Calculated properties

* α-quartz SiO2(10-10) with 7.6 vicinal silanols per nm², recoil ejection of Si(OH) from the surface, whole Si(OH) group kicked along the outward surface normal, 3 Si–O bonds to the surface, group's Si atom 1.35 Å below the topmost atom, 1.31 nm² cell, 0 K: r²SCAN molecular dynamics (remark: not checked against measurements) outward E_kin of SiO(OH) after escape (estimate for 26.13 eV recoil) 0.64 eV, outward E_kin of Si(OH) after escape (estimate for 29.2 eV recoil) 5.53 eV